First-principles data

| formula | symmetry | method | result |
|---|---|---|---|
| Ba2WF8 | #12 | r²SCAN+U shifted to the HSE06 gap | long-wavelength refractive index 1.54; ε∞ 2.37; 589 nm refractive index 1.55; zero-frequency electronic birefringence Δn(0) 0.039; birefringence Δn at 589 nm 0.044; direct absorption onset at α = 1 μm⁻¹ 5.45 eV |
| Co(H3PO4)2(H2PO4)2 | #2 | r²SCAN+U+rVV10 shifted to the HSE06 gap | long-wavelength refractive index 1.57; ε∞ 2.47; 589 nm refractive index 1.58; zero-frequency electronic birefringence Δn(0) 0.058; birefringence Δn at 589 nm 0.059; Abbe value 83 |
| Ba5PtAs2O | #36 | r²SCAN+rVV10 shifted to the HSE06 gap | long-wavelength refractive index 3.03; ε∞ 9.15; 589 nm refractive index 3.45; zero-frequency electronic birefringence Δn(0) 0.323; birefringence Δn at 589 nm 0.250; direct absorption onset at α = 1 μm⁻¹ 1.29 eV |
| NaAuO | #139 | r²SCAN shifted to the HSE06 gap | long-wavelength refractive index 2.21; ε∞ 4.89; 589 nm refractive index 2.36; zero-frequency electronic birefringence Δn(0) 0.181; birefringence Δn at 589 nm 0.248; direct absorption onset at α = 1 μm⁻¹ 2.72 eV |
| natrochalcite-type RbCu2H3Se2O10 | - | r²SCAN shifted to the HSE06 gap | long-wavelength refractive index 1.71; ε∞ 2.94; 589 nm refractive index 1.74; zero-frequency electronic birefringence Δn(0) 0.076; birefringence Δn at 589 nm 0.083; Abbe value 42 |
| Na5Gd4Si4O16F | #82 | r²SCAN shifted to the HSE06 gap | long-wavelength refractive index 1.71; ε∞ 2.91; 589 nm refractive index 1.72; zero-frequency electronic birefringence Δn(0) 0.008; birefringence Δn at 589 nm 0.008; Abbe value 63 |
| YAgMo2O8 | C2/m | r²SCAN shifted to the HSE06 gap | long-wavelength refractive index 2.26; ε∞ 5.11; 589 nm refractive index 2.35; zero-frequency electronic birefringence Δn(0) 0.093; birefringence Δn at 589 nm 0.114; Abbe value 20 |
| C6H14ClNO3Zn | #2 | r²SCAN+rVV10 shifted to the HSE06 gap | long-wavelength refractive index 1.61; ε∞ 2.60; 589 nm refractive index 1.63; zero-frequency electronic birefringence Δn(0) 0.046; birefringence Δn at 589 nm 0.048; Abbe value 65 |